DFT results

Crystal & System & Theory & Remark & Result \\
\hline
N-N bond scission in adsorbed N2 to give 2 N* on Ir(100) & - & harmonic transition-state theory on r2SCAN+rVV10//rev-vdW-DF2 & the same calculation in rev-vdW-DF2 missed its lab check on barriers & log10 of the forward rate coefficient in s⁻¹ at 200 °C -0.8; log10 of the forward rate coefficient in s⁻¹ at 300 °C 1.3; log10 of the forward rate coefficient in s⁻¹ at 400 °C 2.8; log10 of the backward rate constant in site⁻¹ s⁻¹ at 300 °C and unit coverages 3.6; log10 of the reactive sticking coefficient at 300 °C -7.2 \\
surface reaction (CH3)3CNH2_ads → CH3C(CH2)(CH3)NH2_ads + H_ads on Mo(110) with 8.0 × 10¹⁴ cm⁻² of preadsorbed Cl & 1.12 nm² cell & harmonic transition-state theory on optB88-vdW//rev-vdW-DF2 & the same calculation in rev-vdW-DF2 missed its lab check on clean surfaces' barriers; the layer rearranges into a higher form than its reference, and a lower one may exist; the barrier may be too high, as the path starts above the reactants' lowest state; may be too fast, as any rise to the separated fragments isn't counted & log10 of the forward rate coefficient in s⁻¹ at 200 °C -2.9; log10 of the forward rate coefficient in s⁻¹ at 300 °C -0.3; log10 of the forward rate coefficient in s⁻¹ at 400 °C 1.5 \\